{"compound": "second transition state in the aqueous cleavage of the Si-N bond of Si(NH2)2F-NHSiH3 (a cluster model of silicon nitride) by water (helped by ethylenediamine)", "system": "3 further explicit waters, etchant at 1 mol/L, associative path; at this point: H transfer", "method": "B3LYP-D4/C-PCM", "Si-N distance (bond to the leaving group) [Å]": 1.744, "magnitude of the imaginary frequency [cm-1]": 252}
{"compound": "TaCp(NH)(CO)2 adsorbed on N-terminated ε-TaN(10-11)", "method": "RPBE//rev-vdW-DF2", "remark": "the same calculation in rev-vdW-DF2 missed its lab check; some starts fell apart, so it may be short-lived", "formation energy (against Ta(s), CH4(g), H2O(g), NH3(g) and H2(g)) [eV]": 6.86}
{"compound": "(101)-oriented alpha-cristobalite SiO2 with a silanol number of 4.9 OH/nm2 (all single silanols)", "system": "reaction O-H* + SiH2(NEt2)2 → O-SiH(NEt2)2* + H2 (first ligand exchange), 1.63 nm² cell", "method": "rev-vdW-DF2//r2SCAN+rVV10", "remark": "r2SCAN+rVV10 missed its lab check on barriers", "activation barrier (from the adsorbed state) [eV]": 1.40, "transition-state energy (relative to the separated reactants) [eV]": 0.44, "reverse barrier (from the adsorbed products) [eV]": 2.16, "overall barrier (largest rise from any state to a later one, desorption included) [eV]": 1.40}
{"compound": "aqueous-phase oxidation by Br2 of the Si-H bond in silicon modeled as a SiH(SiH3)2-H cluster", "system": "3 further explicit waters, etchant at 1 mol/L, one-step oxidation", "method": "ωB97M-V/C-PCM//B3LYP-D4", "remark": "this method missed its lab check; rough, as its top isn't a saddle", "Gibbs energy barrier at 25 °C (largest rise from the reactants or any minimum reached first) [kJ/mol]": 47.9, "log10 of the Eyring rate per bond in s⁻¹ (25 °C, 1 mol/L of etchant)": 4.4}
{"compound": "SiH3Cl adsorbate on the silicon-terminated (111) face of TiSi2 in the C54 structure", "method": "rev-vdW-DF2", "remark": "this method missed its lab check; a pose with a barely broken bond is lower; some starts fell apart, so it may be short-lived", "adsorption energy (negative if bound) [eV]": -0.28, "formation energy (against SiH4(g), HCl(g) and H2(g)) [eV]": -1.04}
{"compound": "gas-phase reaction AuMe(N2) → AuMe + N2", "method": "CCSD(T)//PBE0-D3(BJ)", "bond dissociation enthalpy at 298 K [kJ/mol]": 48.9}
{"compound": "reaction Al(N(CH3)2)(hfac)* → Al(hfac)* + N(CH3)2* on Al-terminated θ-CuAl2(001)", "system": "hfac: hexafluoroacetylacetonate", "method": "RPBE//rev-vdW-DF2", "remark": "the barrier may be far too high, as the path may not begin at the reactant's lowest pose", "activation barrier from the adsorbed reactant [eV]": 1.45}
{"compound": "wurtzite ZnO alloyed with Li and Y at 4.17% and 4.17% of the cation sites, respectively", "system": "stress-free, one quasi-random Zn44Li2Y2O48 cell", "method": "r2SCAN+rVV10", "remark": "not checked against measurements", "static permittivity perpendicular to c (at fixed strain)": 8.71, "static permittivity along c (at fixed strain)": 10.10}
{"compound": "the aqueous cleavage of the Hf-O bond of Hf(OH)3-OY(OH)2(H2O) (a cluster model of doped or mixed HfO2) by HCl", "system": "3 further explicit waters, etchant at 1 mol/L, its parts already together, a path on which the metal first binds the new group", "method": "ωB97M-V/C-PCM//B3LYP-D4", "remark": "this method missed its lab check; the change with temperature is unreliable; the metal has fewer neighbors than in many solids, so may react far more easily than its film; the metal may hold too few waters; ωB97M-V's barriers on metals are below measured ones; forms with a further bridge, which can be much lower, were left out", "log10 of the Eyring rate per bond in s⁻¹ (80 °C, 1 mol/L of preassociated etchant)": -0.3}
{"compound": "rocksalt-structured AlN with 16.7% of its cation sites taken by Ca and 16.7% by Si", "system": "stress-free, one quasi-random Al32Ca8Si8N48 cell", "method": "DFT-LDA", "remark": "not checked against measurements", "lattice constant a [Å]": 4.173}
{"compound": "hexagonal LaAuIn", "space_group": "P-62m, hexagonal", "system": "r2SCAN structure", "method": "r2SCAN with spin–orbit coupling + Boltzmann transport with a constant relaxation time", "remark": "the same calculation in r2SCAN missed its lab check on Hall coefficients for a constant mean free path; so anisotropic that a polycrystal's value can lie far from the mean", "ordinary weak-field Hall coefficient at 295 K (negative if electron-like) (field along a) [×10⁻¹⁰ m³/C]": 3.36, "ordinary weak-field Hall coefficient at 295 K (negative if electron-like) (field along c) [×10⁻¹⁰ m³/C]": 20.8, "ordinary weak-field Hall coefficient at 295 K (negative if electron-like) (averaged over directions) [×10⁻¹⁰ m³/C]": 9.17}
{"compound": "clean W(110) single-crystal surface", "system": "ordered monolayer of the phosphonic acid C11H25O3P (R-PO(OH)2 → RPO3H* + ½ H2, R = undecyl)", "method": "rev-vdW-DF2", "remark": "not checked against measurements; a small difference, which magnifies errors", "reaction energy per added molecule (on going from 3.54 to 4.04 per nm², negative if favourable) [eV]": -3.9, "reaction energy per added molecule (on going from 4.04 to 4.72 per nm², negative if favourable) [eV]": -4.5}